Simulation summary

At the scalar-relativistic r2SCAN level, an isolated pair of neutral Rb and Os atoms (lowest electronic state found, positive if the Os end is positive) shows a dipole moment (0.35 Å apart) of -2.39 D, a dipole moment (0.4 Å apart) of -3.61 D, a dipole moment (0.45 Å apart) of -1.99 D, a dipole moment (0.5 Å apart) of -0.41 D, a dipole moment (0.6 Å apart) of 1.75 D and a dipole moment (0.7 Å apart) of 1.52 D.

According to PBEsol ΔSCF on r2SCAN+rVV10 geometries, a Ru atom (bonded to H and 10 C) of intact adsorbed Ru(EtCp)2 on bare (111)-oriented iridium surface (surface coverage 0.98 nm⁻²) (remark: not checked against measurements; partly dissociated, with a bond stretched by over 18%; at best metastable, as a reacted form is lower; less sure for a transition metal in a compound) has a core-level Ru 3d5/2 binding-energy shift (relative to Ru bonded to 10 C in gaseous Ru(EtCp)2, after adding the adsorbate-free surface's work function) of 0.96 eV.

At the r2SCAN+rVV10 level, a superlattice of alternating rutile TiO2 and SiO2 layers in the (001) orientation (layers alternately 7 and 1 cation planes thick, unstressed cell, SG C2/m) (remark: not checked against measurements) shows a mean bond length of Ti of 1.947 Å, a shortest bond of Ti of 1.883 Å, an effective coordination number of Ti of 5.9, a largest displacement of Ti from its ideal site of 0.14 Å, a mean bond length of Si of 1.803 Å and a shortest bond of Si of 1.775 Å.

At the r2SCAN+rVV10//rev-vdW-DF2 level, SiCl3OCH3 adsorbate on NbSi2(10-12), Si-terminated (remark: the same calculation in rev-vdW-DF2 missed its lab check) shows an adsorption energy (negative if bound) of -0.51 eV and a formation energy (against CH4(g), H2O(g), SiH4(g), HCl(g) and H2(g)) of -2.79 eV.

According to HSE06, intralayer Pd interstitial in free-standing monolayer 2H-MoS2 (remark: the same atoms are lower as another defect; such values missed their lab check) has a transition level above valence band (+2/+1) of -0.09 eV, a transition level below conduction band (+2/+1) of 2.31 eV, a transition level relative to the vacuum level (+2/+1) of -6.47 eV, a transition level above valence band (+1/0) of 0.77 eV, a transition level below conduction band (+1/0) of 1.45 eV and a transition level relative to the vacuum level (+1/0) of -5.60 eV.

According to ωB97M-V//ωB97X-D3(BJ), the gas-phase dissociative ionization e⁻ + InMe3(C2H4) → InMe2(C2H4)⁺ + CH3 + 2 e⁻ (remark: not checked against measurements) has a thermochemical threshold energy at 0 K of 8.18 eV.

According to ωB97M-V//ωB97X-D3(BJ), the gas-phase dissociation AlMe(OEt)⁻ → AlMe + OEt⁻ (remark: not checked against measurements) has a dissociation energy at 0 K of 2.79 eV.

According to RPBE, the Σ43 (761)[-111] symmetric tilt grain boundary in fcc Rh (remark: not checked against measurements; a lower structure may exist; may depend on the cell's size) has a work of separation of 3.19 J/m².

According to LDA, the Ba4Hf3O10 member of the Ruddlesden-Popper homologous series (unstressed I4/mmm phase, ideal Ruddlesden-Popper setting with a ≤ b) (remark: the same calculation in PBEsol on the r2SCAN+rVV10 structure missed its lab check; its symmetry isn't settled) has an optical permittivity along a of 4.59, an optical permittivity along b of 4.59 and an optical permittivity along c of 4.64.

According to r²SCAN, an O atom (bonded to 2 Ga and 1 Zn; 3.29 Å from the defect) at interstitial H (charge +1; as a hydroxyl; nearest metals Ga at 2.4 Å, Ga at 2.4 Å, Zn at 2.4 Å, Ga at 2.7 Å and Zn at 2.9 Å) in amorphous In-Ga-Zn-O (In:Ga:Zn = 1:2:1) (remark: such values missed their lab check; a learned potential made the glass) has a quadrupole coupling C_Q of ¹⁷O of -5.34 MHz and a field-gradient asymmetry η of 0.70.

According to HSE06, C on Al's site in wurtzite AlN in P63mc (charge +2, spin 1/2, about Cs symmetry, nucleus: C with 3 N at 1.41 Å, part of the defect, 2.76 Å from the atom with the most spin) has a principal ¹³C hyperfine value (smallest in size) of 1.76 MHz, a principal ¹³C hyperfine value (middle in size) of 1.78 MHz, a principal ¹³C hyperfine value (largest in size) of 3.29 MHz and a core-polarization part of the isotropic ¹³C hyperfine coupling of 0.67 MHz.

According to r2SCAN+rVV10, a substrate-free ultrathin HfO2 film (polar orthorhombic Pmn21 parent phase, (011) orientation, 5 cation layers) (indexed on a 3.4 × 5.1 × 3.8 Å cell, with 2 H2O taken up on each face per 43 Å² cell, faces named by its polarization as cut) (remark: not checked against measurements; the film left that phase as it relaxed, and what it became depends on the search) has a mean bond length of O bound to 3 cations (at the polarization's positive face) of 2.12 Å, a mean Bader charge of O bound to 3 cations (at the polarization's positive face) of -1.32 e, a mean bond length of O bound to 4 cations (at the polarization's positive face) of 2.17 Å, a mean Bader charge of O bound to 4 cations (at the polarization's positive face) of -1.35 e, a mean bond length of OH bound to 1 cation (at the polarization's positive face) of 2.09 Å and a mean Bader charge of OH bound to 1 cation (at the polarization's positive face) of -0.69 e.

According to HSE06 ΔSCF on r2SCAN+rVV10 geometries, a Mo atom (in Cl3HMoS; bonded to 3 Cl and S, and to O of the surface) of the adsorbed product of the step O-MoCl4* + H2S → O-MoCl3(SH)* + HCl (earlier: MoCl5 binds at O-H and loses Cl as HCl) on (101) surface of α-cristobalite SiO2 with a single-silanol density of 4.9 nm⁻² (surface coverage 0.61 nm⁻²) (remark: not checked against measurements; the product may have lower forms; less sure, as electrons probably drifted into a level that the hole pulls down; about the mean of a spin-split line; functionals disagree widely; less sure for a transition metal in a compound) has a core-level Mo 3d5/2 binding-energy shift (relative to Mo bonded to 6 C in gaseous hexacarbonylmolybdenum) of 4.02 eV.

At the HSE06 (partly with r2SCAN force constants) + T-matrix and Boltzmann transport level, the O vacancy in rhombohedral ZnInGaO4 in R3m (orientational average, 1×10²⁰ cm⁻³ neutral defects on Ga3Zn1-coordinated oxygen sites of the ordered structure) (remark: the same calculation in r2SCAN missed its lab check; the real, disordered material conducts heat much less well; a lower structure may have been missed; this charge state may not be the stable one) shows a lattice thermal conductivity at 300 K (free paths limited by boundaries to 20 nm) of 5.14 W/(m K), a lattice thermal conductivity at 300 K (free paths limited by boundaries to 100 nm) of 8.84 W/(m K) and a lattice thermal conductivity at 300 K (free paths limited by boundaries to 1000 nm) of 15.0 W/(m K).

At the r2SCAN+rVV10//rev-vdW-DF2 level, the reaction CH3CHCHC* → CH2CHCHC* + H* on Al/Ir-terminated IrAl(110) (remark: not checked against measurements) shows a reaction energy (each species adsorbed separately) of -0.46 eV.

According to HSE06 ΔSCF on r2SCAN geometries, the fluorine-vacancy pair (FC–VC) in 4H-SiC (4H polytype, charge -1, on the C site with 4 Si at 1.89 Å, atom: C with 4 Si at 1.85 to 2.20 Å, 2.8 Å from the defect) (remark: such values missed their lab check) has a core-level C 1s binding-energy shift (relative to the same site in the perfect crystal) of -0.86 eV and a core-level C 1s binding-energy shift (relative to the mean over C's sites in the perfect crystal) of -0.88 eV.

According to ωB97X-D3(BJ), gaseous CrMe (name: methylchromium) has a Hirshfeld charge on the Cr atom of 0.29 e, a Hirshfeld charge on the methyl ligand of -0.29 e, a Hirshfeld spin population on the Cr atom of 4.98 and a Hirshfeld spin population on the methyl ligand of 0.02.

According to r2SCAN + T-matrix and Boltzmann transport, rhodium incorporated on the gallium sublattice (RhGa) in GaN (1E20 defects/cc, defect charge +2, free-carrier scattering off) (remark: this method missed its lab check on dopants that give free carriers; the defect's scattering is probably a little low) has a mean phonon-defect scattering rate (1 THz) of 0.034 ns⁻¹, a mean phonon-defect scattering rate (1.5 THz) of 0.21 ns⁻¹, a mean phonon-defect scattering rate (2 THz) of 0.91 ns⁻¹, a mean phonon-defect scattering rate (3 THz) of 23 ns⁻¹, a mean phonon-defect scattering rate (4 THz) of 82 ns⁻¹ and a mean phonon-defect scattering rate (6 THz) of 53 ns⁻¹.

At the ωB97M-V//ωB97X-D3(BJ) level, the gas-phase abstraction Ru(C6H6)(chd) + H → Ru(cyclo[CH2CHCHCHCHCH])(C6H6) + H2 (chd: 1,3-cyclohexadiene) (remark: this method missed its lab check on activation energies) shows an activation enthalpy at 298 K (from separated reactants, doublet path) of 12.5 kJ/mol.

According to RPBE ΔSCF on r2SCAN+rVV10 geometries, a surface Ru atom (bonded to 9 Ru; 1.2 Å below the surface's top heavy atom; one of 4 alike) of Ru(0001), with a quarter layer of O in hcp hollows (2×2) has a core-level Ru 3d5/2 binding energy (from the Fermi level, calibrated to one measured line) of 279.50 eV and a core-level Ru 3d5/2 binding-energy shift (relative to the substrate's own line) of -0.49 eV.

At the HSE06 level, interstitial H in amorphous In-Ga-Zn-O with an In:Ga:Zn atomic ratio of 3:1:1 (site average) (remark: a learned potential made the glass; not checked against measurements; in r2SCAN it would probably ionise first at some sites) shows a lowest single-hop barrier (charge -1, H moves among the metals) of 0.75 eV.

According to PBE0-D3(BJ)//ωB97X-D3(BJ), the gas-phase dissociative ionization e⁻ + SnH3Cl → SnH3 + Cl⁺ + 2 e⁻ (remark: not checked against measurements) has a thermochemical threshold energy at 0 K of 16.89 eV.

At the ωB97X-D3(BJ) level, gaseous TeO2F2⁻ (doublet, anion of: difluorodioxotellurium) shows a Hirshfeld charge on the Te atom of 0.62 e, a Hirshfeld charge on each O atom of -0.47 e, a Hirshfeld charge on each F atom of -0.34 e, a Hirshfeld spin population on the Te atom of 0.34, a Hirshfeld spin population on each O atom of 0.21 and a Hirshfeld spin population on each F atom of 0.11.

According to HSE06, oxygen vacancy with 2 incorporated hydrogen atoms near the interface of amorphous HfO2 on amorphous InGa3Zn2O8 (z = 1.0 Å into amorphous HfO2, with z = 0 at interface 1) (remark: one site in one model; a metastable level; the passivant doesn't stay bonded at the defect; this method missed its lab check) has a transition level above valence band of amorphous InGa3Zn2O8 (+3/+2) of 0.85 eV.

According to r²SCAN, an O atom (neighbours Ga at 1.85 Å (which has 3 O), Zn at 2.00 Å (4 O), In at 2.26 Å (6 O); 2.75 Å from the defect) at an O vacancy (charge +1; the missing O was bonded to 1 In, 1 Ga and 2 Zn; nearest metals Ga at 1.7 Å, Zn at 2.2 Å, In at 2.4 Å, Zn at 2.9 Å and Ga at 3.2 Å) in amorphous In-Ga-Zn-O (In:Ga:Zn = 1:1:2) (remark: not checked against measurements; a learned potential made the glass; this form is never the stable one in HSE06) has an isotropic ¹⁷O hyperfine coupling of -42.0 MHz, a principal ¹⁷O hyperfine value (smallest in size) of -30.8 MHz, a principal ¹⁷O hyperfine value (middle in size) of -30.9 MHz and a principal ¹⁷O hyperfine value (largest in size) of -64.3 MHz.

According to HSE06-D3(BJ)//r2SCAN+rVV10, the reaction Mo(NtBu)2(NMe2)* + H2 → MoH(NtBu)2* + HNMe2 on amorphous Si3N4 with 4.3 NH2 and 4.3 NH per nm², carrying the product of N-H* + Mo(NtBu)2(NMe2)2 → N-Mo(NtBu)2(NMe2)* + HNMe2 (surface cell area 2.33 nm²) (remark: not checked against measurements; its edge-sharing tetrahedra may be unusually reactive; one patch of a glass that a learned potential made; the adsorbed and transition states count from slightly different forms of the surface; the reference surface relaxed to a lower form; the slab has a lower form) has an activation barrier (from the adsorbed state) of 1.38 eV.

According to transition-state theory on ωB97M(2)//PBE0-D3(BJ), the gas-phase reaction PH2(vinyl) → PH3 + C2H2 (remark: not checked against measurements) has a log10 of the high-pressure rate constant in s⁻¹ (200 °C) of -23.1, a log10 of the high-pressure rate constant in s⁻¹ (300 °C) of -16.8 and a log10 of the high-pressure rate constant in s⁻¹ (400 °C) of -12.3.

At the harmonic transition-state theory on RPBE//rev-vdW-DF2 level, the reaction Al(CH3)2(Cp)* → Al(CH3)2* + (Cp)* on Al-terminated RuAl(100) shows a log10 of the forward rate constant in s⁻¹ (200 °C) of 12.2, a log10 of the forward rate constant in s⁻¹ (300 °C) of 12.5, a log10 of the forward rate constant in s⁻¹ (400 °C) of 12.6, a log10 of the backward rate constant in s⁻¹ (300 °C, per site at unit coverages) of 9.5 and a log10 of the reaction probability per collision from the gas (300 °C) of -5.3.

At the RPBE-D3//r2SCAN+rVV10 level, H2 on a Ge(100)-(2×1) slab whose dimer atoms each carry one H (non-dissociative adsorption, θ = 0.78 nm⁻²) (remark: not checked against measurements) shows an adsorption energy (negative if bound) of -0.07 eV.

According to rev-vdW-DF2, AlHF(a) → AlF(a) + H(a) on the W(110) facet has a Al-H distance in the transition state (breaking bond) of 2.10 Å, a magnitude of the transition state's imaginary frequency (rigid slab) of 460 cm-1, a net Bader charge on the adsorbate in the transition state of 0.20 e and a zero-point correction to the forward barrier of -0.06 eV.

At the transition-state theory on HSE06-D3(BJ)//r2SCAN+rVV10 level, the reaction (O)2TiCl2* + H2O → (O)2TiCl(OH)* + HCl (co-reactant's ligand exchange; following O-H* + TiCl4 → O-TiCl3* + HCl and then O-H* + O-TiCl3* → (O)2TiCl2* + HCl; the grafted Ti is bonded to two O of the surface) on hydroxylated anatase-phase TiO2 (001), terminal OH site density 4.7 per nm² (1.28 nm² supercell) (remark: r2SCAN+rVV10 missed its lab check on barriers; the products lie above the transition state) shows a log10 of the rate of crossing the barrier in s⁻¹ (from the gas at 1 Torr, per free site, 100 °C) of 2.4, a log10 of the rate of crossing the barrier in s⁻¹ (from the gas at 1 Torr, per free site, 200 °C) of 2.1, a log10 of the rate of crossing the barrier in s⁻¹ (from the gas at 1 Torr, per free site, 300 °C) of 2.0, a log10 of the rate of crossing the barrier in s⁻¹ (from the gas at 1 Torr, per free site, 400 °C) of 1.9, a log10 of the rate constant of crossing the barrier in s⁻¹ (from the adsorbed state, 100 °C) of 5.8 and a log10 of the rate constant of crossing the barrier in s⁻¹ (from the adsorbed state, 200 °C) of 7.2.

According to HSE06 ΔSCF on r2SCAN+rVV10 geometries, an O atom (bonded to C, and to Al of the surface; one of 3 alike) of intact adsorbed W(CO)6 on bare, unpassivated (0001) surface of the α polymorph of Al2O3 (surface coverage 0.73 nm⁻²) (remark: its lab check passed, but had no case like this; less sure, as electrons probably drifted into a level that the hole pulls down) has a core-level O 1s binding energy (from the vacuum level of the adsorbate-free surface, calibrated to one measured line) of 540.72 eV and a core-level O 1s binding-energy shift (relative to the substrate's own line) of 5.48 eV.